Computed values

Crystal; Space group; Case; Theory; Remark; Result
magnesium iridium rhodium germanide Mg4IrRhGe2; P-6m2; silicon substituting for germanium (next to 3 Ir), 1 out of 8; rev-vdW-DF2; doubtful: it includes the strain energy of another functional's geometry; ΔE_sub -0.42 eV
Hf3Zr3RuS; P1; -; PET-OMat-S (machine-learned potential); -; "arithmetic mean of the Voigt and Reuss shear moduli 45.12 GPa; Hill-averaged Young's modulus 119.8 GPa; highest Γ-point phonon frequency of the simulation cell 446.1 cm-1; mixing enthalpy with respect to P-1 Zr6RuS and P-1 Hf6RuS 14.12 meV atom⁻¹; Poisson's ratio from the Hill-averaged bulk and shear moduli 0.328; longitudinal sound speed in the polycrystalline material 4.320 km/s"
LiCsSeO4; F-43m; neutral selenium vacancy defect, 56-atom cell, chemical potentials of the pure elements; OFR2; doubtful: it includes the strain energy of another functional's geometry; energy of formation 9.92 eV
CaNiAl; Pbcm; (010) surface, 3.7 Å film; HSE06 hybrid DFT; -; computed electronic band gap 0.00 eV